Calculated properties

ωB97M(2)//PBE0-D3(BJ) gives the gas-phase reaction Hf(NHtBu)(OMe)3 → Hf(NH2)(OMe)3 + Me2C=CH2 (remark: not checked against measurements) a reaction enthalpy at 298 K of 74.0 kJ/mol.
ωB97M-V//ωB97X-D3(BJ) gives the gas-phase formation of Ru(CH3O)Cl3 and HCl from RuCl4 and CH3OH by protonolysis (remark: this method missed its lab check on transition metals' reaction enthalpies; a ground state's spin is unsure) a reaction enthalpy at 298 K of 17.3 kJ/mol, a Gibbs energy of reaction at 100 °C and 1 bar of 17.7 kJ/mol, a Gibbs energy of reaction at 200 °C and 1 bar of 18.1 kJ/mol, a Gibbs energy of reaction at 300 °C and 1 bar of 18.4 kJ/mol and a Gibbs energy of reaction at 400 °C and 1 bar of 18.7 kJ/mol.
ωB97M-V//PBE0-D3(BJ) predicts that the gas-phase reaction Ir(EtCp)(C2H4)2 + H2 → IrH(C2H4)2 + EtCpH (remark: not checked against measurements) has a reaction enthalpy at 298 K of 199.8 kJ/mol, a Gibbs energy of reaction at 298 K and 1 bar of 175 kJ/mol, a Gibbs energy of reaction at 500 K and 1 bar of 158 kJ/mol and a Gibbs energy of reaction at 700 K and 1 bar of 142 kJ/mol.
ωB97M(2)//PBE0-D3(BJ) predicts that the gas-phase reaction SnMe3(OEt) → SnHMe3 + MeCHO (remark: not checked against measurements) has a reaction enthalpy at 298 K of 95.1 kJ/mol.
RPBE//PBE0-D3(BJ) predicts that the gas-phase reaction AlH(N(CH3)2)2 → AlH2(N(CH3)2) + CH3NCH2 (remark: the same calculation in ωB97M-V missed its lab check) has a reaction enthalpy at 298 K of 128.0 kJ/mol.
CCSD(T)//PBE0-D3(BJ) predicts that the gas-phase reaction GaH2(iBu) → GaH + isobutane (remark: not checked against measurements) has a reaction enthalpy at 298 K of 41.0 kJ/mol.
CCSD(T)//PBE0-D3(BJ) predicts that the gas-phase reaction W(O)HF3 → WOF2 + HF (remark: not checked against measurements) has a reaction enthalpy at 298 K of 178.1 kJ/mol.
PBE0-D3(BJ)//ωB97X-D3(BJ) predicts that the gas-phase reaction Al(CH3CH(CH3)O)(CH3)2 + B(OH)(OSiH3)2 → Al(OB(OSiH3)2)(CH3)2 + CH3CH(CH3)OH (second reactant: a molecular model of boron's hydroxyl; surface modeled: silica) (remark: not checked against measurements; the pair has a much lower bound form, so the molecule may stay on the site instead; the new group bends back onto the metal, which a surface may not allow) has a reaction enthalpy at 298 K of -16.9 kJ/mol.